At the PBEsol level, the (100) surface of B$_5$N$_4$P (No. 82) (9.0 Å film) shows an ionization energy of 5.20 eV.
According to HISS, the (010) surface of MgZn4Se4Te (Cm) (8.2 Å film) has an ionization energy of 6.59 eV.
At the v2-sregTM level, the (010) surface of GeNbPt (No. 62) (7.9 Å film) shows a density of states within about 0.2 eV of the Fermi level of 0.824 states/eV per atom.
At the HSEsol level, the (100) surface of Co$_2$Fe$_3$Mn (No. 65) (7.9 Å film) shows a net magnetic moment of 2.82 μB/atom.